Calculated properties

Calculations on gaseous Si(NH2)(OMe)2 (name: amidodimethoxosilicon) with binary-encounter-Bethe (BEB) theory on G0W0 levels//ωB97X-D3(BJ) (remark: not checked against measurements) yield a Maxwellian electron-impact ionization rate coefficient at T$_{e}$ = 2 eV of 4.6e-16 m³/s, a Maxwellian electron-impact ionization rate coefficient at T$_{e}$ = 3 eV of 3.2e-15 m³/s, a Maxwellian electron-impact ionization rate coefficient at T$_{e}$ = 5 eV of 2e-14 m³/s and a Maxwellian electron-impact ionization rate coefficient at T$_{e}$ = 10 eV of 1e-13 m³/s.